At the r²SCAN level, Sr2N in P-3m1 shows a phonon-limited resistivity at 300 K along the most conductive direction (r2SCAN) of 5.24 uOhm cm, a resistivity ratio of the least conductive to the most conductive direction at the r2SCAN level of 16.35, a r2SCAN electron-phonon resistivity at 77 K in the Ziman approximation of 1.02 uOhm cm, a phonon-limited temperature coefficient of resistivity α (r2SCAN, 300 K) of 0.39 % per K, an electron transport lifetime τtr at 300 K (Drude model, r2SCAN) of 91.2 fs and a Drude plasma frequency calculated with r2SCAN of 2.65 eV.
According to r²SCAN, SnLi15Sb2 in P-3m1 has a phonon-limited resistivity at 300 K along the most conductive direction (r2SCAN) of 24.30 uOhm cm, a resistivity ratio of the least conductive to the most conductive direction at the r2SCAN level of 2.87, a r2SCAN electron-phonon resistivity at 77 K in the Ziman approximation of 3.84 uOhm cm, a phonon-limited temperature coefficient of resistivity α (r2SCAN, 300 K) of 0.39 % per K, an electron transport lifetime τtr at 300 K (Drude model, r2SCAN) of 19.5 fs and a Drude plasma frequency calculated with r2SCAN of 2.84 eV.